DFT results

- *Al(CH$_3$)I$_2$ → *Al(CH$_3$)I + *I over Mo(111): harmonic transition-state theory on RPBE//rev-vdW-DF2 log₁₀ of the forward rate constant k$_f$ (s⁻¹) at 200 °C 11.6, log₁₀ of the forward rate constant k$_f$ (s⁻¹) at 300 °C 11.7, log₁₀ of the forward rate constant k$_f$ (s⁻¹) at 400 °C 11.7, log10 of the backward rate constant in site⁻¹ s⁻¹ at 300 °C and unit coverages 7.0, log10 of the reactive sticking coefficient at 300 °C 0.0
- breakup of the free SrF⁺ molecular ion into atomic strontium and F⁺: ωB97M-V//ωB97X-D3(BJ) (remark: not checked against measurements) fragmentation energy at 0 K 17.53 eV
- α-AlF$_3$(01$\bar{1}$2) + 1 AlF$_3$, ligand transfer F* + SiCl2(CH3)2 → Cl* + SiFCl(CH3)2, which hands Cl to the added Al atom (originally bonded to 5 F), surface unit cell of 1.92 nm²: transition-state theory on rev-vdW-DF2//r2SCAN+rVV10 (remark: r2SCAN+rVV10 missed its lab check on barriers; the barrier may be largely the molecule's release from another site) log10 of the pseudo-first-order rate constant in s⁻¹ per free site, from the gas at 1 Torr and 150 °C -9.2, log10 of the pseudo-first-order rate constant in s⁻¹ per free site, from the gas at 1 Torr and 250 °C -7.3, log10 of the pseudo-first-order rate constant in s⁻¹ per free site, from the gas at 1 Torr and 350 °C -6.0, log10 k (k in s⁻¹) at 150 °C, starting from the adsorbed state -5.3, log10 k (k in s⁻¹) at 250 °C, starting from the adsorbed state -1.8, log10 k (k in s⁻¹) at 350 °C, starting from the adsorbed state 0.5
- a C vacancy near the interface of SiO2 on 4H-SiC(11-20), 6.8 Å into the 4H-SiC from interface 2, at a site bonded to 4 Si: HSE06 hybrid DFT (remark: one site in one model) total spin magnetization in charge state -2 0.00 μ_B, smallest Si-Si interatomic distance across the vacant site (charge state -2) 2.46 Å
- diamond cubic silicon [Fd$\bar{3}$m, cubic], point defect C$_{i}$, charge +1, spin 1/2, about C2v symmetry, nucleus: Si with 4 Si at 2.35 to 2.36 Å, 7.02 Å from the atom with the most spin, mean of 4 alike: HSE06 hybrid DFT (remark: the isotropic part lacks core polarization) smallest-magnitude principal value of the ²⁹Si hyperfine tensor -2.77 MHz, ²⁹Si A-tensor principal component of second-largest magnitude -2.95 MHz, largest-magnitude principal value of the ²⁹Si hyperfine tensor -4.77 MHz
- clean (110) facet of W, HfCl4 adsorbed on a full inhibitor layer of thiophene (bound by thiophene → C4H4S*; 2.7 per nm²), supercell area 1.48 nm², p$_{gas}$ = 10 Pa: transition-state theory on r2SCAN+rVV10 (remark: not checked against measurements; with estimated vibrations) common logarithm of the fraction of sites occupied by the intact molecule at equilibrium at 250 °C, disregarding reactions -7.1
- glassy InGaZnO$_4$, O atom (bonded to 1 In, 1 Ga and 2 Zn; 2.80 Å from the defect) at interstitial H (charge -1; as a hydroxyl; nearest metals Ga at 2.3 Å, Ga at 2.4 Å, Ga at 2.7 Å, Zn at 2.7 Å and Zn at 2.7 Å): HSE06 on r2SCAN geometries (remark: such values missed their lab check; a learned potential made the glass; the structure isn't a minimum in HSE06; it may ionize in a larger cell; metals trap two of the electrons, and in HSE06 such forms are almost never as stable as charge +1; includes a lasting rearrangement of the glass) electric quadrupole coupling constant C_Q of the O-17 nucleus -2.48 MHz
- H diffusion into the Al-terminated θ-CuAl$_2$(001) surface, the most weakly bound atom of an adsorbed layer of 9.6 H atoms/nm² (7 per cell), with the others left on the surface, from its most stable site on the surface to that up to 2.15 Å deep, no tunneling: rev-vdW-DF2 + harmonic transition-state theory (remark: not checked against measurements; the saddle leads to a state with another adatom moved) rate constant at 200 °C expressed as log₁₀(k/s⁻¹) 6.2, rate constant at 300 °C expressed as log₁₀(k/s⁻¹) 7.4, rate constant at 400 °C expressed as log₁₀(k/s⁻¹) 8.2
- 2H-tungsten disulfide, point defect Ru$_{i}$: r2SCAN+rVV10 (remark: the spin is unsure; a lower state may be missing) no. of unpaired electrons for defect charge +2 0.0, no. of unpaired electrons for defect charge -1 1, no. of unpaired electrons for defect charge -2 0.0, local magnetic moment on the Ru atom in charge state -1, within its PAW sphere 0.40 μ_B
- a-InGaZnO (In:Ga:Zn = 1:1:4), Ga atom (bonded to 4 O; 3.66 Å from the defect) at an O vacancy holding one H (charge +1; as H on metal; the missing O was bonded to 4 Zn; nearest metals Zn at 2.1 Å, Zn at 2.3 Å, Zn at 2.4 Å, Zn at 2.6 Å and Zn at 3.3 Å): LAK on r2SCAN geometries (remark: such values missed their lab check; a learned potential made the glass; includes a lasting rearrangement of the glass) ⁷¹Ga quadrupole coupling constant (C_Q) 24.4 MHz
- (0001) face of beta-Si$_3$N$_4$ bearing 6.0 NH$_2$ and 6.0 NH species per square nanometre, Br atom (bonded to Ti; accepting 2 H bonds from N; one of 4 alike) of intact adsorbed TiBr4, surface concentration Γ = 0.67 nm⁻²: r2SCAN+rVV10 r(Br-Ti) 2.42 Å, shortest d(H···A) of the accepted N–H···A hydrogen bonds 2.56 Å, height above the topmost non-hydrogen atom of the adsorbate-free surface 2.1 Å
- hydroxylated α-cristobalite SiO$_2$(101) (single silanols, 4.9 OH/nm²), Si atom (in C6H15O3Si; bonded to 3 O, and to O of the surface) of the adsorbed product of the step O-H* + Si(OEt)4 → O-Si(OEt)3* + EtOH, surface concentration Γ = 0.61 nm⁻²: r2SCAN ΔSCF on r2SCAN+rVV10 geometries (remark: not checked against measurements; the product may have lower forms) core-level Si 2p3/2 binding-energy shift (relative to Si bonded to 4 O in gaseous Si(OEt)4) 0.77 eV, initial-state part of the Si 2p3/2 shift (relative to Si bonded to 4 O in gaseous Si(OEt)4) 1.34 eV, final-state (screening) part of the Si 2p3/2 shift (relative to Si bonded to 4 O in gaseous Si(OEt)4) -0.57 eV